Simulation summary

- FeMo4Nb5 (P4/mmm), (110) face, 9.0 Å film: r2SCAN (remark: doubtful: it includes the strain energy of another functional's geometry) surface energy 2.58 J/m²
- ScAu2Si (Cmcm), (001) surface, 13.9 Å film: HSE06 (remark: doubtful: it includes the strain energy of another functional's geometry) surface energy 1.53 J/m²
- CsCl-type cesium hydride, (110) face, 7.9 Å film: PET-OMAD-S (machine-learned potential) surface energy 0.18 J/m²
- TiSi2C3 (Imm2), (010) face, 9.6 Å film: optB86b-vdW (remark: doubtful: it includes the strain energy of another functional's geometry) surface energy 2.57 J/m²
- InRh2Ba (R-3m), (10-10) face, 5.3 Å film: r2SCAN surface energy 0.80 J/m²
- Bi2AgO3F (P2_1/m), (010) face, 8.9 Å film: HSE06 surface energy 0.34 J/m²
- RaPo3 (P4/mbm), (100) face, 8.2 Å film: HSE06 surface energy 0.16 J/m²
- ordered Mg0.25Zn0.75Se0.75Te0.25 (R3m), (11-20) face, 8.2 Å film: HSE06 surface energy 0.32 J/m²
- Al2Au2Sr (P4/nmm), (100) face, 4.4 Å film: r2SCAN surface energy 0.93 J/m²
- Hg5BeTe6 (Cm), (010) face, 20.2 Å film: r2SCAN surface energy 0.13 J/m²
- ZnCo4 (I4/m), (101) face, 8.9 Å film: PBEsol surface energy 2.76 J/m²
- VCrRuGa (F-43m), (110) surface, 6.3 Å film: r2SCAN (remark: doubtful: it includes the strain energy of another functional's geometry) surface energy 2.12 J/m²
- NbK2FrO4 (I-42m), (100) face, 16.2 Å film: PET-MAD-S 1.6 (machine-learned potential) surface energy 0.38 J/m²
- NiSiP2 (P3m1), (11-20) surface, 8.6 Å film: r2SCAN surface energy 1.01 J/m²
- Au6RhZr2 (C2/m), (010) face, 7.7 Å film: PBEsol surface energy 1.74 J/m²
- D019 SnTi3, (10-10) face, 5.1 Å film: BEEF-vdW (remark: doubtful: it includes the strain energy of another functional's geometry) surface energy 1.57 J/m²
- AuGaTe3 (P-1), (010) surface, 6.4 Å film: mBEEF (remark: doubtful: it includes the strain energy of another functional's geometry) surface energy 0.09 J/m²
- RbH2OF (Pnma), (010) face, 6.2 Å film: PBEsol surface energy 0.25 J/m²
- Sr3NaSb2H (Immm), (100) face, 11.8 Å film: r2SCAN surface energy 0.94 J/m²
- Ni2AuCu (I-4m2), (100) surface, 3.7 Å film: MACE-MPA-0 (machine-learned potential) surface energy 1.46 J/m²
- In2ZrTe3 (C2/m), (010) surface, 12.8 Å film: PET-OMat-S (machine-learned potential) surface energy 0.40 J/m²
- Ca2MgNi2 (Immm), (100) surface, 6.2 Å film: PET-OMat-S (machine-learned potential) surface energy 0.89 J/m²
- barium vanadium sulfide (BaVS3) (C222_1), (110) face, 17.2 Å film: HSE06 (remark: doubtful: it includes the strain energy of another functional's geometry) surface energy 0.08 J/m²
- Bi2AuSb (R-3m), (10-10) face, 11.2 Å film: r2SCAN+SOC (remark: doubtful: it includes the strain energy of another functional's geometry) surface energy 0.43 J/m²
- FeCuSb (P4/nmm), (100) face, 5.8 Å film: HSE06 (remark: doubtful: it includes the strain energy of another functional's geometry) surface energy 1.02 J/m²
- Pt8Ru (I4/mmm), (110) face, 5.9 Å film: HSE06 (remark: doubtful: it includes the strain energy of another functional's geometry) surface energy 1.88 J/m²
- CeRuSn (C2/m), (001) surface, 14.4 Å film: SevenNet-l3i5 (machine-learned potential) surface energy 0.93 J/m²
- Ti2VN3 (P21/m), (010) surface, 4.4 Å film: PET-OMAD-S (machine-learned potential) surface energy 2.86 J/m²
- ZrMgN2 (I4_1/amd), (110) face, 14.1 Å film: PBEsol surface energy 2.66 J/m²
- Zn5Ag4Hf (P4/mmm), (110) face, 6.5 Å film: r2SCAN surface energy 1.18 J/m²
- AlIn2Sb3 (Cm), (010) face, 8.6 Å film: PET-OMat-S (machine-learned potential) surface energy 0.30 J/m²
- Al5Fe (Pmma), (001) face, 20.8 Å film: PBEsol surface energy 1.43 J/m²